monoclinic Pb3SnS4 in C2/c; HSE; density: 6.920 g/cm³; mean distance to the nearest neighbour: 2.934 Å; lattice constant a: 14.53 Å; lattice constant b: 8.385 Å; lattice constant c: 7.260 Å; β of the conventional cell: 109.5 °
TiNb2TaSi4 in Pmm2; GGA-PBEsol; density: 7.134 g/cm³; mean distance to the nearest neighbour: 2.610 Å; lattice constant a: 3.313 Å; lattice constant b: 7.871 Å; lattice constant c: 4.703 Å; mean distance from the Nb site to its 12 nearest neighbours: 2.843 Å
tetragonal Zr5MoCu2 in I4/mmm; r²SCAN; density: 7.464 g/cm³; mean distance to the nearest neighbour: 2.885 Å; lattice constant a: 4.804 Å; lattice constant c: 13.09 Å; mean distance from the Zr site to its 14 nearest neighbours: 3.102 Å
cubic CsRbV2N4 in F-43m, under biaxial strain of -3.6% in the (001) plane; HSE; density: 4.590 g/cm³; mean distance to the nearest neighbour: 2.158 Å; shortest distance from Cs to its first shell of neighbours: 3.322 Å; longest distance from Cs to its first shell of neighbours: 3.541 Å; strain normal to the (001) plane: 4.588 %
Fe2Pd7 in P-62m; r²SCAN; density: 10.86 g/cm³; mean distance to the nearest neighbour: 2.628 Å; lattice constant a: 7.455 Å; lattice constant c: 2.721 Å; mean distance from the Pd site to its first shell of neighbours: 2.762 Å
RbCuInF6 in P-31c; r²SCAN; density: 3.972 g/cm³; mean distance to the nearest neighbour: 2.124 Å; lattice constant a: 5.504 Å; lattice constant c: 12.04 Å
A15 Zr3Au, under biaxial strain of -3% in the (110) plane; r²SCAN; density: 9.653 g/cm³; mean distance to the nearest neighbour: 2.791 Å; shortest distance from Au to its first shell of neighbours: 2.987 Å; longest distance from Au to its first shell of neighbours: 3.171 Å; strain normal to the (110) plane: 2.865 %
rhombohedral CdSb2S4 in R-3m; HSE06+D3; density: 4.947 g/cm³; mean distance to the nearest neighbour: 2.668 Å; lattice constant a: 3.892 Å; lattice constant c: 37.16 Å; mean distance from the Sb site to its 6 nearest neighbours: 2.756 Å
trigonal TiPt2Si6 in P-3m1; r²SCAN; density: 6.955 g/cm³; mean distance to the nearest neighbour: 2.489 Å; lattice constant a: 3.839 Å; lattice constant c: 11.34 Å; mean distance from the Pt site to its 8 nearest neighbours: 2.500 Å
tetragonal CdHgSSe in I-4m2; r²SCAN; density: 6.401 g/cm³; mean distance to the nearest neighbour: 2.590 Å; lattice constant a: 8.537 Å; lattice constant c: 12.08 Å
Ne in Im-3m, +3% biaxial strain in the (001) plane; HSE06+D3; density: 1.847 g/cm³ [experiment: unstrained Ne (solid, Fm-3m): density 1.446 g/cm³ (20 K)]
Co4Ta2Si3Ge in Amm2; r²SCAN; density: 9.845 g/cm³; mean distance to the nearest neighbour: 2.313 Å; lattice constant a: 5.108 Å; lattice constant b: 5.107 Å; lattice constant c: 9.756 Å; mean distance from the Ta site to its 16 nearest neighbours: 2.920 Å